The (111) facet of antifluorite dipotassium telluride (14.3 Å slab) was studied in DFT (PBEsol) (remark: doubtful: it includes the strain energy of another functional's geometry), where its γ_surf equals 0.2 J m-2.
S1 Se1 Zr1 (space group P3m1, No. 156) was studied in PBE+D3(BJ), where its V/N equals 23 Å3/atom.
The (10-10) facet of sodium barium phosphide (NaBaP) (space group P-62m, No. 189) (6.8 Å slab) was studied in B3LYP, where its theoretical min. direct gap equals 1.369 eV.
A neutral missing boron atom (v_B) in AlB2-type manganese diboride (space group P6/mmm, No. 191) (24-site supercell) was studied in revTPSS, where its near-Fermi-level density of states (DOS, window half-width ≈ 0.4 eV) equals 0.310 states/eV per atom, its net μ_spin per cell equals 0.000 Bohr magnetons and its largest local spin magnetic moment μ_spin equals 2.283 Bohr magnetons.